DFT-HSE06 gives tungsten substituting for hafnium next to yttrium substituting for hafnium (W_Hf–Y_Hf) in monoclinic HfO2 [P21/c] (remark: the host may rearrange around Y_Hf(+1)) an association energy for Fermi level at the host's own trapped hole's level (isolated defects minus complex) of 0.10 eV.

DFT-HSE06 predicts that chlorine substituting for carbon next to gallium substituting for silicon (Cl_C–Ga_Si) in 4H-SiC [P63mc] has an association energy for p-type limit, E_F = E_v (isolated defects minus complex) of 1.86 eV, an association energy for E_F = E_v + E_g/2 (isolated defects minus complex) of 2.09 eV, an association energy for n-type limit, E_F = E_c (isolated defects minus complex) of 0.60 eV and an association energy for neutral defects (isolated defects minus complex) of 3.66 eV.